Simulation summary

HSE06 gives the O-site N dopant in a-InGaZnO4 (on a threefold-coordinated O site with Ga (1.84, 1.88 Å) and Zn (2.03 Å) neighbors in the pristine host) (remark: a learned potential made the glass; not checked against measurements, and a related check on crystals missed; one site in one model) an energy change on filling the oxygen vacancy from ½N2 (charge 0 before and -1 after, Fermi level at the conduction band edge, negative if favourable) of 0.28 eV and an energy change on filling the oxygen vacancy from ½N2 (charge +2 before and -1 after, Fermi level at the conduction band edge, negative if favourable) of 0.15 eV.